Calculated properties

formula; space group; case; method; result
rhombohedral In1 Nb2 S4 Sn1; R-3m; -; r2SCAN+rVV10; heat of formation -1.00 eV per atom
HfIr5Ga2; I4/mmm; (001) surface, sites: 2; RPA, on RPBE's structures; adsorption energy of CO in the random phase approximation -0.71 eV
trigonal Al1 Pt2 Sr2; P3₁21; -; DFT (r2SCAN); theoretical band gap 0.00 eV
VBO4; C2221; -; DFT (r2SCAN); "D_calc 2.53 g/cm3; decomposition energy ΔE_d (compound minus competing phases) 21 meV atom⁻¹; cohesion energy 6.19 eV per atom"